Calculated properties

With r²SCAN+D3(BJ), we obtain for AsSe2 (C2) an effective mass of electrons of 1.11 m₀.
Calculations on Fr9BiSb2 (Immm) with r2SCAN yield an effective mass of electrons of 0.10 m₀.
With r2SCAN, we obtain for Al4Te3SSe2 (Cm) an effective mass of electrons of 0.41 m₀.
With LDA, we obtain for Cd2TeSe (P-4m2) an effective mass of electrons of 0.04 m₀.
With LDA, we obtain for Cs2MoOF5 (I4mm) (remark: doubtful) an effective mass of electrons of 8.00 m₀.
Calculations on Pb8Se3S5 (P2/m) with r2SCAN (remark: doubtful) yield an effective mass of electrons of 0.17 m₀.
Calculations on KRhTe2 (P-3m1) with TM yield an effective mass of electrons of 0.27 m₀.
With r²SCAN+rVV10, we obtain for Be3HgTe2S2 (Cmm2) an effective mass of electrons of 0.18 m₀.
With r2SCAN, we obtain for HgZn2Te3 (Cc) an effective mass of electrons of 0.07 m₀.
Calculations on RaSr2F6 (I4/mmm) with r²SCAN+rVV10 yield an effective mass of electrons of 0.58 m₀.
With PBEsol, we obtain for Ca3MgS2O2 (Cmmm) an effective mass of electrons of 0.42 m₀.
With OFR2, we obtain for Ag4BiSb3O4S4 (I4mm) an effective mass of electrons of 0.24 m₀.